DFT results

1. α-cristobalite SiO$_{2}$(101) slab with single (Q3) silanols at a coverage of 4.9 nm⁻², C atom (in C7H20HfN3; bonded to 3 H and N; one of 3 alike) of the adsorbed product of the step O-Hf(NEtMe)3* + MeNH2 → O-Hf(NHMe)(NEtMe)2* + HNEtMe (earlier: Hf(NEtMe)4 binds at O-H and loses NEtMe as HNEtMe), coverage = 0.61/nm2: r2SCAN ΔSCF on r2SCAN+rVV10 geometries (remark: its lab check passed, but had no case like this; the product may have lower forms) C 1s XPS binding energy referred to the vacuum level of the surface before adsorption and calibrated to a single measured peak 290.84 eV